Computed values

When S (C2/c) (at 2 GPa) is calculated with rev-vdW-DF2, the mean electron mass is 0.55 m_e.

We ran HSE06+D3(BJ) on C2N4O4S3 (C2/c) (at 4.5 GPa) and found that its mean electron mass is 2.31 m_e.

We ran DFT-HSE06 on GaB2N2As (Fmm2) (using the AlB2N2As cell parameters) and found that its mean electron mass is 0.33 m_e.

When MgCN2 (R-3m) is calculated with DFT-PBEsol, the mean electron mass is 0.95 m_e.

When C16H4Cl4N4 (P-1) (ε_biax = +1% in the (010) plane, all other strains zero) is calculated with r²SCAN+D3(BJ)-ATM (remark: doubtful), the mean electron mass is 5.66 m_e.

When Al4NPAs2 (P3m1) is calculated with DFT-r2SCAN (remark: doubtful: the gap is so narrow that the bands may be inverted), the mean electron mass is 0.17 m_e.

We ran DFT-r2SCAN on SrPO3 (I4/mmm) and found that its mean electron mass is 0.33 m_e.

We ran DFT-PBEsol on CsICl6 (R-3) (remark: doubtful) and found that its mean electron mass is 1.15 m_e.

When cubic K2TeBr6 (uniaxially strained by -1% along [001]) is calculated with DFT-HSE06, the mean electron mass is 0.40 m_e.

We ran DFT-r2SCAN on GaBiTe2 (R-3m) (remark: doubtful: the gap is so narrow that the bands may be inverted) and found that its mean electron mass is 0.16 m_e.

We ran DFT-HSE06 on BaNiF6 (R-3m) (ε_biax = +4.5% in the (0001) plane, all other strains zero) (remark: doubtful) and found that its mean electron mass is 2.38 m_e.

We ran r²SCAN+D3(BJ) on C7H4BrNS (P21) (P = 1.5 GPa) and found that its mean electron mass is 1.81 m_e.

When orthorhombic CdP2 is calculated with MVS, the mean electron mass is 0.51 m_e.

When GeGaPSe (P3m1) is calculated with SCAN, the mean electron mass is 0.26 m_e.

When Li3SbO4 (I4/mmm) (using the Li3UO4 cell parameters) is calculated with DFT-PBEsol, the mean electron mass is 0.49 m_e.

When MgCdZnSe3 (P63mc) (P = 3 GPa) is calculated with DFT-r2SCAN, the mean electron mass is 0.15 m_e.

When Cd4MgHgBe2Te8 (Imm2) (+2.4% shear strain between [001] and [010]) is calculated with DFT-HSE06, the mean electron mass is 0.13 m_e.

We ran DFT-r2SCAN on Sr2TiPbO6 (R-3) and found that its mean electron mass is 0.46 m_e.

When Sr5Bi2OTe (P4/mmm) (at 1.5 GPa) is calculated with DFT-PBEsol, the mean electron mass is 0.18 m_e.

When BaZrTi2O7 (C2) is calculated with DFT-r2SCAN, the mean electron mass is 2.12 m_e.

When SrMg2Te3 (P-3m1) is calculated with DFT-HSE06, the mean electron mass is 0.27 m_e.

When Ca4MgTe5 (R-3m) is calculated with DFT-r2SCAN, the mean electron mass is 0.40 m_e.

We ran r²SCAN+SOC on CsBiSSe (R3m) (+0.8% isotropic strain within the (0001) plane) and found that its mean electron mass is 0.25 m_e.

We ran DFT-PBEsol on SnGe2Si3N8 (Pm) and found that its mean electron mass is 0.36 m_e.